HSE06+D3(BJ) predicts that NbMoS4 [Pm, No. 6] (remark: doubtful: the cell and its end members may not have kept one structure) has a MoS2–NbS2 mixing energy (R3m endmembers as reference) of 8.700 meV per atom.